{"formula": "Ru8Si", "sg": "I4/mmm", "case": "-2.4% uniaxial strain along [110]", "xc": "r²SCAN", "calculated E_g [eV]": 0.00}
{"formula": "Bi2O2ClBr", "case": "sheet, +2% biaxial strain in its plane", "xc": "LDA", "remark": "without LO-TO splitting", "maximum zone-center phonon frequency (no LO-TO splitting) [1/cm]": 523}
{"formula": "rhombohedral Mg2YTaO6", "sg": "R3", "xc": "GGA-PBEsol", "remark": "doubtful", "direction-averaged hole mass m_h (harmonic mean) [m₀]": 3.260}
{"formula": "monoclinic CH7N7O4", "sg": "Pc", "xc": "r2SCAN+D3(BJ)", "remark": "doubtful", "m_e* [m₀]": 6.60}
{"formula": "Pd5PbAs", "sg": "P4/mmm", "case": "-2.4% biaxial strain in the (001) plane, other dimensions held", "xc": "AM05", "remark": "doubtful", "D(E) averaged from about 0.2 eV below to about 0.2 eV above E_F [states/eV per atom]": 0.381}
{"formula": "monoclinic Mg2ZrMoN4", "sg": "P2/m", "xc": "HSE06", "calculated E_g [eV]": 0.00}
{"formula": "monoclinic europium dicarbide (EuC2)", "sg": "C2/c", "xc": "HSE12s", "atomic volume [Å³/atom]": 18.8}
{"formula": "MnPt4Li3", "sg": "Pmmm", "xc": "GGA-PBEsol", "speed of sound (longitudinal, polycrystalline) [km/s]": 3.864, "v_t (polycrystal) [km/s]": 2.029, "Debye temperature from elastic constants [K]": 284.8}
{"formula": "Sn4GeSi3", "sg": "P3m1", "case": "at 1 GPa", "xc": "r²SCAN", "atomic volume [Å³/atom]": 26.9}
{"formula": "monoclinic Ag7Cu3", "sg": "C2/m", "xc": "EAM (force field)", "atomic volume [Å³/atom]": 15.8}
{"formula": "monoclinic MgSc2Se2S2", "sg": "C2", "xc": "DD-r2SCANH", "calculated direct band gap [eV]": 3.817}
{"formula": "cubic Co4P6N12S", "sg": "I-43m", "xc": "LDA", "remark": "not the ground state", "largest atomic spin magnetic moment [Bohr magnetons]": 2.482}
{"formula": "orthorhombic Ta3Nb2Ni", "sg": "Cmmm", "case": "at the lattice parameters of Ta3V2Ni", "xc": "vdW-DF", "calculated E_g [eV]": 0.00}
{"formula": "monoclinic ordered Zr0.5Ti0.5Te2", "sg": "P2/m", "case": "biaxially strained by -2.4% in the (100) plane", "xc": "PBEsol+DMFT", "largest persistent d-electron local moment in the paramagnet [Bohr magnetons]": 0.108, "largest instantaneous d-electron local moment [Bohr magnetons]": 1.553, "ratio of the quasiparticle effective mass to the band mass": 1.089}
{"formula": "SrY2S3", "sg": "P-3m1", "case": "P-3m1 order with 17% unlike pairs", "xc": "HSE06", "calculated E_g [eV]": 0.00}
{"formula": "rhombohedral PtN2O2", "sg": "R-3m", "xc": "vdW-DF-cx", "ΔE_f [eV atom⁻¹]": -0.51}